Computed values

Calculations on CsRb2PdF6 (space group P21/c, no. 14) with r²SCAN yield a 5p-projected electron count per Cs site in the occupied bands of 5.9, a centre of gravity of the occupied Cs 5p states with respect to the top of the valence band of -7.18 eV, a 4p-projected electron count per Rb site in the occupied bands of 6.0, a centre of gravity of the occupied Rb 4p states with respect to the top of the valence band of -9.57 eV, a 4d-projected electron count per Pd site in the occupied bands of 7.9 and a centre of gravity of the occupied Pd 4d states with respect to the top of the valence band of -3.06 eV.